With PBEsol+D3(BJ)+SOC, we obtain for B3 BeTe (uniaxial strain ∥ [110]: -0.75%) an energy relative to the unstrained cell of 0.424 meV/atom and a uniaxial stress, positive in tension of -0.832 GPa.
With GFN1-xTB (tight binding), we obtain for SnGe$_{12}$Si$_{3}$ (P3m1) (-3% (0001) biaxial strain) an energy relative to the unstrained cell of 19.79 meV/atom and a mean in-plane stress, positive in tension of -4.387 GPa.
With GGA-PBEsol, we obtain for barium tungsten oxide (Ba$_{2}$WO$_{5}$) (Pnma) (uniaxial strain ∥ [100]: +3.6%) an energy relative to the unstrained cell of 4.971 meV/atom and a uniaxial stress, positive in tension of 2.446 GPa.
Calculations on Ag$_{2}$HgCl$_{2}$Br$_{2}$ (C2) (shear strain of +1.12% between the [001] and [010] directions) with r²SCAN yield an energy relative to the unstrained cell of 0.052 meV/atom and a shear stress of 0.045 GPa.
Calculations on GeGa$_{2}$O$_{4}$ (Ama2) (+2% equibiaxial strain in (010), other strain components zero) with GGA-PBEsol yield an energy relative to the unstrained cell of 5.434 meV/atom and a mean in-plane stress, positive in tension of 2.889 GPa.
Calculations on the Ti-Mo-Cu-Ni compound Ti$_{3}$MoCuNi (I4/mmm) (+2% equibiaxial strain in (110), other strain components zero) with CHGNet 0.3.0 (machine-learned potential) yield an energy relative to the unstrained cell of 10.16 meV/atom and a mean in-plane stress, positive in tension of 5.045 GPa.
With PBEsol+D3(BJ), we obtain for GeSiC$_{2}$ (P$\bar{4}$m2) (+2.4% equibiaxial strain in (001), other strain components zero) an energy relative to the unstrained cell of 18.82 meV/atom and a mean in-plane stress, positive in tension of 10.96 GPa.
With r2SCAN+rVV10, we obtain for α-TeO$_{2}$ (uniaxial strain ∥ [100]: -1.2%) an energy relative to the unstrained cell of -0.046 meV/atom and a uniaxial stress, positive in tension of 0.059 GPa.
Calculations on titanium tin oxide (TiSnO$_{4}$) (I$\bar{4}$m2) (+3% (001) biaxial strain) with PET-OMAD-S+D3(BJ) (machine-learned potential) yield an energy relative to the unstrained cell of 15.72 meV/atom and a mean in-plane stress, positive in tension of 6.686 GPa.
Calculations on magnesium zinc nitride (MgZn$_{2}$N$_{2}$) (P$\bar{3}$m1) (+1% (0001) biaxial strain) with PET-OMat-S+D3(BJ) (machine-learned potential) yield an energy relative to the unstrained cell of 2.016 meV/atom and a mean in-plane stress, positive in tension of 2.975 GPa.
With PET-OMat-S+D3(BJ) (machine-learned potential), we obtain for InGa$_{3}$Te$_{2}$Se$_{2}$ (R3m) (+1% (0001) biaxial strain) an energy relative to the unstrained cell of 1.364 meV/atom and a mean in-plane stress, positive in tension of 0.775 GPa.
With PET-OMAD-S+D3(BJ) (machine-learned potential), we obtain for 2H-WS$_{2}$ (shear strain of +3.6% between the [0001] and [11$\bar{2}$0] directions) an energy relative to the unstrained cell of 1.727 meV/atom and a shear stress of 0.866 GPa.